Computed values

CdMn₃Te₄ (P3̄m1), +3% uniaxial strain along [11-20]
functional: SevenNet-0 (machine-learned potential)
remark: not the ground state
strain energy Es: 2.531 meV atom⁻¹
σ (uniaxial, tension positive): 1.115 GPa

HgZn₂SeTe₂ (P3m1), +4.5% biaxial strain in the (10-10) plane, other dimensions held
functional: PET-OMAD-S (machine-learned potential)
strain energy Es: 36.68 meV atom⁻¹
mean biaxial stress (tension positive): 4.176 GPa